Simulation summary

Within DFT (r2SCAN), BaSiTeSe2 in Pnma, No. 62 is found to have a bulk modulus of 32 GPa.